{"compound": "B1 PbS", "system": "point defect O_S", "method": "HSE", "remark": "this method missed its lab check", "only stable charge state [e]": 0.00}
{"compound": "monoclinic HfO2", "system": "C_O-Sn_Hf, O site type: 3 × Hf at mean 2.08 Å, spin polarization 1 μB at q = +3 and 0 μB at q = +2", "method": "DD-r²SCAN", "remark": "it has rearranged away from the named sites; one charge is never the lowest (negative U); the host also self-traps holes; such barriers missed their lab check, and real ones can be far lower", "classical barrier for hole capture at charge state +2 (configuration-coordinate diagram) [eV]": 0.56, "non-radiative hole-capture barrier by Marcus theory, starting from charge state +2 [eV]": 0.28}
{"compound": "gaseous SiH3(hfac)", "system": "name: (hexafluoroacetylacetonato)silane", "method": "G0W0@ωB97X-D3(BJ)//ωB97X-D3(BJ)", "EB of occupied level 13 (numbered from the HOMO, degenerate levels grouped) [eV]": 16.6, "EB of occupied level 14 (numbered from the HOMO, degenerate levels grouped) [eV]": 17.3, "EB of occupied level 15 (numbered from the HOMO, degenerate levels grouped) [eV]": 17.3, "EB of occupied level 16 (numbered from the HOMO, degenerate levels grouped) [eV]": 17.4, "EB of occupied level 17 (numbered from the HOMO, degenerate levels grouped) [eV]": 17.9, "EB of occupied level 18 (numbered from the HOMO, degenerate levels grouped) [eV]": 18.8}
{"compound": "bare Ge(100), with buckled dimers (p(2×2))", "system": "reaction AlMe2* → AlMe* + Me* (further dissociation; following AlMe3 → AlMe2* + Me*; the grafted Al is bonded to two Ge of the surface), 1.28 nm² cell", "method": "r²SCAN+rVV10", "remark": "not checked against measurements", "energy barrier [eV]": 0.78, "reverse barrier [eV]": 1.03}
{"compound": "the reaction Ti(N(CH3)2)Cl2* → TiCl2* + N(CH3)2* on Si/Ti-terminated Ti5Si3(0001)", "method": "r²SCAN+rVV10//rev-vdW-DF2", "remark": "the same calculation in rev-vdW-DF2 missed its lab check; run without spin, with rev-vdW-DF2's change with spin added; the program warned about an electronic state", "activation energy from the adsorbed reactant [eV]": 0.66}
{"compound": "aqueous Ga-P scission with H3PO4 as the etching species (Ga(OH)2(H2O)-PH2 cluster for GaP)", "system": "1 additional explicit water molecule(s), 1 M etchant, pathway starting with coordination of the new group to the metal", "method": "ωB97M-V/SMD//B3LYP-D4", "remark": "this method missed its lab check; the metal has fewer neighbors than in many solids, so may react far more easily than its film; the metal may hold too few waters; ωB97M-V's barriers on metals are below measured ones", "gas-phase electronic energy component of the Gibbs free energy of activation at 25 °C [kJ mol⁻¹]": 9.7, "ΔΔG‡_solv (continuum model, 25 °C) [kJ mol⁻¹]": 71.4, "ΔZPE‡ at 25 °C [kJ mol⁻¹]": -17.0, "finite-temperature enthalpy correction to the Gibbs free energy barrier (without ZPVE) at 25 °C [kJ mol⁻¹]": 0.0, "entropic contribution (−TΔS‡) to the Gibbs free energy of activation at 25 °C [kJ mol⁻¹]": -0.6}
{"compound": "α-cristobalite SiO2(101) surface with 2.4 OSi(CH3)3 and 2.4 OH groups per nm²", "system": "C atom (in a molecule with no bond to the surface; bonded to 3 H and N; one of 6 alike) of intact adsorbed ZrCp(NMe2)3, 0.61 nm⁻² coverage", "method": "HSE06 ΔSCF on r²SCAN+rVV10 geometries", "remark": "not checked against measurements; one of several forms of this termination", "C 1s BE shift vs. C bonded to 3 H and N in ZrCp(NMe2)3(g) [eV]": -0.82}
{"compound": "Al", "space_group": "Fm-3m", "system": "random distribution of In on the Al sublattice, 25.0 defects per 100 lattice sites", "method": "GGA-PBEsol", "remark": "a cell changed shape, which a film might not allow", "RMS atomic displacement from lattice sites [Å]": 0.23, "largest principal lattice strain in any cell vs. the perfect crystal at the same volume (±2 points) [%]": 5.3}
{"compound": "hydroxylated monoclinic ZrO2(-111), with 4.5 bridging OH per nm²", "system": "reaction O-H* + Zr(OtBu)4 → O-Zr(OtBu)3* + tBuOH (first ligand exchange), computational cell spanning 1.33 nm^2", "method": "r²SCAN+rVV10", "remark": "not checked against measurements; includes a rearrangement of the surface", "initial-state adsorption energy ΔE_ads (negative if energetically favourable) [eV]": -2.83}
{"compound": "hydroxylated rutile SnO2(110), with 4.7 terminal OH and 4.7 bridging OH per nm²", "system": "ordered monolayer of the aminosilane C22H49NSi (O-H* + R-SiMe2(NMe2) → O-SiMe2R* + HNMe2, R = octadecyl)", "method": "r²SCAN+rVV10 on rev-vdW-DF2 geometries", "remark": "this kind of calculation missed its lab check; sensitive to the slab's thickness", "energetically most favourable coverage on a per-molecule basis, of 2.33 and 3.11 [molecules/nm²]": 2.33}
{"compound": "bixbyite In2O3", "space_group": "Ia-3", "system": "N on O's site next to Ti on In's site, charge 0, on the In site with 6 O at 2.13 to 2.23 Å", "method": "r²SCAN", "atoms-in-molecules (AIM) charge of one oxygen atom 3.2 Å from the defect's center [e]": -1.29, "atoms-in-molecules (AIM) charge of one oxygen atom 3.5 Å from the defect's center [e]": -1.28, "atoms-in-molecules (AIM) charge of one oxygen atom 3.6 Å from the defect's center [e]": -1.28, "atoms-in-molecules (AIM) charge of one indium atom 3.6 Å from the defect's center [e]": 1.93, "⟨q_Bader⟩ over 2 O atoms at 3.7 Å from the defect centre [e]": -1.29, "atoms-in-molecules (AIM) charge of one oxygen atom 3.8 Å from the defect's center [e]": -1.29}
{"compound": "initially bare NbN(100), after replacing 1.3 N per nm² by 3 F each", "system": "in-plane supercell area: 0.78 nm2", "method": "r²SCAN+rVV10", "remark": "from a provisional projection", "average Nb-N back-bond ICOHP before surface modification (bonds that stay intact, surface Nb that receives 1 added F) [eV]": -3.76, "mean ICOHP of the intact Nb–N back bonds after modification, for surface Nb bonded to 1 added F [eV]": -3.33}